Computed values

ScInN2 (#166)
functional: PBEsol
remark: without LO-TO splitting
highest-frequency Γ mode without LO–TO splitting: 580 cm^-1

MgSc2Al (#225), (110) slab, d_slab = 7.3 Å
functional: PBEsol
calculated electronic band gap: 0.00 eV

GeSi5 (#44), (100) slab, 5.8 Å film with H-terminated surfaces
functional: HSE06@PBE
E_vac − E_VBM: 5.23 eV

ZrTa2Si6 (#21), (001) slab, d_slab = 6.7 Å
functional: PBE
surface energy per unit area: 2.34 J/m^2